Computed values

PBE+U gives BaMn3O12V4 (space group P1) a maximum site-projected spin moment of 4.560 Bohr magnetons.